Calculated properties

| crystal | system | method | remark | lower bound on log10 of the ratio of uptake rates, W(110) to Si$_{3}$N$_{4}$, at 350 °C | upper limit of log10(R_W(110)/R_Si$_{3}$N$_{4}$) for uptake at 350 °C |
|---|---|---|---|---|---|
| pristine W(110) compared with an amorphous Si$_{3}$N$_{4}$ surface carrying 4.3 NH$_{2}$ and 4.3 NH groups per nm² | initial uptake of tetraisopropoxohafnium after the inhibitor bis(dimethylamino)dimethylsilane (100 Pa; a layer with a one-molecule gap in each cell wherever it stays), precursor gas at 10 Pa | transition-state theory on rev-vdW-DF2//r2SCAN+rVV10 (no better than guessing on published processes) | this method missed its lab check on sticking probabilities; first steps on ideal surfaces, not a film's selectivity; one patch of a glass that a learned potential made; the limits are for a further step that takes 1 s or no time; the slab has a lower form; this approach missed its lab check on selectivity; uptake on W(110) may be too high | -2.2 | 2.9 |